Computed values

polar orthorhombic (Pca21) Hf0.25Zr0.75O2 with Ga on 6.25% of the cation sites and compensating vacancies on 1.56% of the O sites, cell and ions relaxed to zero stress, single Zr23Hf7Ga2O63 SQS cell / DFT (PBEsol) (remark: not checked against measurements) / B_VRH: 197 GPa / G_VRH: 88 GPa